Calculated properties

LAK on r²SCAN geometries gives O-doped BAs (F-43m, 3.12% of As sites substituted, 1.1×10²¹ cm⁻³) (neutral dopants in a periodic supercell, undoped r2SCAN lattice parameters, C_2v site symmetry, without SOC) (remark: not checked against measurements; another form is close in energy, and other methods may prefer it) a magnetic moment per dopant of 1 μB, a magnetic moment on O of 0.03 μB and a magnetic moment on O's neighbors of 0.41 μB.
r²SCAN+rVV10//rev-vdW-DF2 predicts that the reaction CCO* → C2* + O* on Mo(321) precovered with 18.9 O per nm² (1.11 nm² cell) (remark: not checked against measurements; the surface itself rearranges; the layer rearranges into a lower form than its reference; an adsorbed state may be short-lived; the layer rearranges into a higher form than its reference, and a lower one may exist; the layer has a lower arrangement that the search missed; may include a further rebuilding of the surface) has a reaction energy (each species adsorbed separately) of 0.88 eV.
r²SCAN on r²SCAN+rVV10 geometries predicts that an O atom (bonded to C and P; one of 3 alike) of intact adsorbed PO(OMe)3 on bare Cu(111) surface (adsorbate coverage of 1.14 per nm²) (remark: the hole is probably overscreened in this small cell; a charge-transfer final state, so the main line may lie higher) has a Bader charge of O (with the core hole, counting its charge) of -0.80 e and an adsorbate's gain of Bader electrons with the core hole (which overstates the charge transfer) of 0.47.
PBEsol predicts that cubic CdTe (F-43m, no. 216) (compressed along the [111] axis, cell otherwise free to relax) has a true compressive stress (at 23% compressive strain) of 7.99 GPa and a true compressive stress (at 24% compressive strain) of 8.14 GPa.
r²SCAN on HSE06 geometries gives Sn on Ge's site next to a vacancy of Si in zinc-blende SiGe (F-43m) (an ordered alloy, charge 0, spin 1, about C3v symmetry) (remark: the ground state is unsure; probably depends on the cell's size) a net spin on all the Ge atoms of 1.22 electrons, a net spin on all the Si atoms of 0.81 electrons and a net spin on all the Sn atoms of -0.02 electrons.
ωB97M-V/C-PCM//B3LYP-D4 gives the aqueous cleavage of the Si-N bond of Si(SiH3)3-NHSiH3 (a cluster model of silicon-rich nitride) by F⁻ (3 extra explicit H2O, [etchant] = 1 M, associative pathway) (remark: this method missed its lab check) a Gibbs energy of the reactant complex relative to the separated reactants (25 °C) of 36.6 kJ/mol, a Gibbs energy of the first transition state relative to the separated reactants (Si-F forms, 25 °C) of 51.1 kJ/mol, a Gibbs energy of the first intermediate relative to the separated reactants (adduct, 25 °C) of 35.2 kJ/mol, a Gibbs energy of the second transition state relative to the separated reactants (H transfer, 25 °C) of 72.7 kJ/mol and a Gibbs energy of the second intermediate relative to the separated reactants (adduct, 25 °C) of 72.3 kJ/mol.
r²SCAN on r²SCAN+rVV10 geometries gives a Cl atom (bonded to Mo; Cl-Mo 2.27 Å) of intact adsorbed MoOCl4 on H-terminated Si(100)-(2×1) (one H per dimer atom) (adsorbate coverage of 0.85 per nm²) (remark: partly dissociated, with a bond stretched by over 18%; at best metastable, as a reacted form is lower; a bond of the surface opens) a Bader charge of Cl (ground state) of -0.50 e, a Bader charge of Cl (with the core hole, counting its charge) of 0.10 e and an adsorbate's gain of Bader electrons with the core hole (which overstates the charge transfer) of 0.16.
r2SCAN predicts that a Zn atom (bonded to 4 O; 3.98 Å from the defect) at interstitial H (charge +1; as a hydroxyl; nearest metals In at 2.6 Å, In at 2.7 Å, In at 3.0 Å, In at 3.1 Å and In at 3.1 Å) in a-In-Zn-O (cation ratio In:Zn = 2:1) (remark: such values missed their lab check; a learned potential made the glass; includes a lasting rearrangement of the glass) has a quadrupole coupling C_Q of ⁶⁷Zn of 16.0 MHz and a field-gradient asymmetry η of 0.58.
r2SCAN predicts that Y on Zr's site next to interstitial H in ZrSiO4 (I41/amd) (charge 0, C1 symmetry, local vibrational mode: the highest of 4, mainly a stretch of O-H) (remark: the structure may be metastable in r2SCAN) has a share of the mode's kinetic energy (on the defect's H) of 0.94, a share of the mode's kinetic energy (on an O 0.99 Å from the defect's H) of 0.06 and an angle of the motion from the c axis (for the defect's H) of 87 degrees.
PBE0-D3(BJ)/SMD//B3LYP-D4 gives the aqueous-phase reaction Si(CH2CH2CF3)(OH)2-OSiH3 + HF + H3O⁺ breaking the Si-O bond (cluster model of a low-k film or silane monolayer) (3 extra explicit H2O, [preassociated etchant] = 1 M, associative mechanism) (remark: this method missed its lab check) a Gibbs energy of the reactant complex relative to the separated reactants (25 °C) of 21.1 kJ/mol, a Gibbs energy of the first transition state relative to the separated reactants (Si-F forms and 3 H transfers, 25 °C) of 75.3 kJ/mol, a Gibbs energy of the first intermediate relative to the separated reactants (adduct, 25 °C) of 37.8 kJ/mol, a Gibbs energy of the second transition state relative to the separated reactants (H transfer, 25 °C) of 59.9 kJ/mol, a Gibbs energy of the second intermediate relative to the separated reactants (adduct, 25 °C) of 54.1 kJ/mol and a Gibbs energy of the third intermediate relative to the separated reactants (adduct, 25 °C) of 50.8 kJ/mol.
r²SCAN-D4/SMD//B3LYP-D4 with no outer waters predicts that the aqueous conversion of [Ce(CH3O3S)(H2O)8]²⁺ (tricapped trigonal prismatic, doublet, ligand bound by 1 sulfuryl O) to [Ce(CH3O3S)(H2O)7]²⁺ (square antiprismatic, doublet, ligand bound by 1 sulfuryl O) (balanced by liquid water; ligand, in any protonation state: methanesulfonate) (remark: not checked against measurements; Ce's f orbital was held fixed, which can move it by several kJ/mol) has a standard Gibbs energy change at 25 °C of 0.3 kJ/mol.
r²SCAN+rVV10 gives a C atom (bonded to N and 3 C; C-N 1.44 Å, C-C 1.54 Å) of intact adsorbed W(NtBu)2(NMe2)2 on bare TiSi2 (001) substrate (C54 phase) (adsorbate coverage of 0.64 per nm²) (remark: the thin slab distorts; the surface is metastable, as it has a lower form; partly dissociated, with a bond stretched by over 18%; a bond of the surface opens) a height above the adsorbate-free surface's top heavy atom of 3.7 Å.
rev-vdW-DF2 predicts that Ni(CO)4 adsorbed on Si-terminated NiSi2(111) precovered with 5.2 H per nm² (1.15 nm² cell) (remark: an adsorbed state may be short-lived) has a net Bader charge on the adsorbate of -0.04 e, a work function change on adsorption of -0.08 eV and a highest harmonic wavenumber of the adsorbate of 2097 cm-1.
G0W0@ωB97X-D3(BJ)//ωB97X-D3(BJ) predicts that gaseous AlH(PH3) (name: hydrido(phosphine)aluminium) has a binding energy of occupied level 1 (counted from the highest, with levels of like energy grouped) of 7.5 eV.
HSE06 on r²SCAN geometries gives an O atom (bonded to 3 Ga; 3.87 Å from the defect) at interstitial H (charge -1; as a hydroxyl; nearest metals Ga at 2.3 Å, Ga at 2.7 Å, Ga at 2.7 Å, Ga at 2.7 Å and In at 2.8 Å) in a-In-Ga-O (cation ratio In:Ga = 1:5) (remark: such values missed their lab check; a learned potential made the glass; metals trap two of the electrons, and in HSE06 such forms are almost never as stable as charge +1; includes a lasting rearrangement of the glass; the sign means little, as η is near 1) a quadrupole coupling C_Q of ¹⁷O of 3.92 MHz.
rev-vdW-DF2 predicts that the loss of one H atom from adsorbed Ir(CH2CHCH2)(CO)3 to the Ir(211) surface, leaving Ir(CH2CHCH)(CO)3* and H*, at a hydrogen precoverage of 5.5 atoms per nm² (in-plane cell area 1.82 nm²) has a C-H distance in the transition state (breaking bond) of 1.51 Å, a magnitude of the transition state's imaginary frequency (rigid slab) of 802 cm-1, a net Bader charge on the adsorbate in the transition state of -0.30 e and a zero-point correction to the forward barrier of -0.12 eV.